[ωB97X-D3(BJ)] reactant complex of the gas-phase oxidative addition Rh(MeCp) + CH3CH2I → Rh(C2H5)(MeCp)I, triplet: entropy minus the summed entropies of the isolated reactants, all at 1 bar and 298 K = -148.4 J/(mol K), Σq_Hirshfeld (atoms of reactant 1) = -0.16 e, spin density summed over the first reactant's atoms = 1.88
[r2SCAN+rVV10] beta-Ga₂O₃ (010) (clean surface), B atom (in BCl2; bonded to 2 Cl, and to 2 O of the surface) of reacted BCl3 (split into BCl2 (on Ga and O) and Cl (on Ga)), coverage 0.73 per nm² (remark: the surface is metastable, as it has a lower form; other products may be lower): shortest B–Cl bond = 1.81 Å, maximum B–Cl bond length = 1.99 Å, shortest B(adsorbate)–O(surface) bond length = 1.44 Å, d_max(B–O) to the surface = 1.49 Å, height relative to the topmost heavy atom of the surface before adsorption = 0.9 Å
[DFT (r2SCAN)] amorphous In-Ga oxide (In:Ga = 1:5), O atom (bonded to 3 Ga; 2.83 Å from the defect) at interstitial H (charge -1; as H on metal; nearest metals Ga at 1.5 Å, Ga at 3.0 Å, Ga at 3.0 Å, Ga at 3.2 Å and Ga at 3.3 Å) (remark: not checked against measurements; a learned potential made the glass; usually not the lowest form at this charge; without the cell's charged background, about 0.2 eV higher per unit of positive charge; with the core hole its sign may differ): initial-state contribution to the O 1s binding energy shift from the average over O atoms in the defect-free film = -0.43 eV, defect-induced initial-state shift in the O 1s binding energy of the same atom = -0.26 eV
[rev-vdW-DF2] the reaction cyclo[C(CH3)(O)CHCHCHCH]* → cyclo[C(CH3)(O)CHCCHCH]* + H* on Rh(100) (remark: this method missed its lab check): forward barrier Ea,fwd, referenced to the adsorbed reactant = 0.90 eV
[transition-state theory on ωB97M-V//r2SCAN+rVV10] bare GaAs(111)B surface in its (2×2) phase, reaction HCl(g) → Cl* + H* (dissociative adsorption) at two atoms of one trimer (bare As and bare As), 1.66 nm² cell (remark: r2SCAN+rVV10 missed its lab check on barriers; a lower path may exist): log10 of the reaction rate per free site in s⁻¹ from the gas at 1 Torr and 400 °C = -6.6, log10 of the reaction rate per free site in s⁻¹ from the gas at 1 Torr and 550 °C = -4.8, log10 of the reaction rate per free site in s⁻¹ from the gas at 1 Torr and 700 °C = -3.5, log k (base 10, s⁻¹) referenced to the adsorbed state, T = 400 °C = 0.7, log k (base 10, s⁻¹) referenced to the adsorbed state, T = 550 °C = 2.8
[PBEsol on r2SCAN+rVV10 geometries] a free-standing (110) film of 6 cation layers cut from rutile (P42/mnm) TiO2, 2×1 cell, bare, doped with 1 Y for Ti and 1 interstitial H per 38 Å² cell, dopants in the second cation layer (remark: the same calculation in r2SCAN+rVV10 missed its lab check): energy change on moving Y from the middle of the film to this layer (negative if favorable) = -0.166 eV per Y
[r2SCAN molecular dynamics] (100) face of Si₀.₅Ge₀.₅, 2×1 reconstructed and covered with one hydrogen per dimer atom, after gaining 3.3 HCl units per square nanometer, recoil ejection of Cl from the surface, kick along the outward normal to the Cl atom, which has 1 Cl-Si bond to the surface and is outermost, 1.22 nm² cell at 0 K (remark: not checked against measurements; from the kinematics of one elastic head-on hit from behind, so not a sputtering threshold): He ion energy at which the maximum energy transfer equals the threshold recoil energy = 11.5 eV, Ne ion energy at which the maximum energy transfer equals the threshold recoil energy = 4.53 eV, Ar ion energy at which the maximum energy transfer equals the threshold recoil energy = 4.20 eV, Kr ion energy at which the maximum energy transfer equals the threshold recoil energy = 5.01 eV, Xe ion energy at which the maximum energy transfer equals the threshold recoil energy = 6.26 eV, threshold electron energy for knock-on ejection = 63.7 keV
[HSE06 on r2SCAN geometries] amorphous In-Ga oxide (In:Ga = 2:1), In atom (neighbours O at 2.05, 2.13, 2.18, 2.25, 2.25 and 2.31 Å; nearest metal In at 2.94 Å; 6.07 Å from the defect) at an O vacancy holding one H (charge 0; as H on metal; the missing O was bonded to 2 In and 2 Ga; nearest metals In at 1.8 Å, Ga at 2.1 Å, In at 2.5 Å, Ga at 2.9 Å and In at 3.0 Å) (remark: a learned potential made the glass; it may ionize in a larger cell; this form is never the stable one in HSE06): s-orbital spin population in the atom's PAW sphere = 0.003 electrons, spin-up minus spin-down p occupancy of the atom's PAW sphere = 0.001 electrons, net spin of d character in the atom's projector augmented-wave sphere = 0.000 electrons